Computed values

Task: estimate the GGA-PBEsol result for Ca3Ti2O7 in I4/mmm.
Answer: lowest optical phonon at the zone centre (negative if imaginary) -86.33 cm⁻¹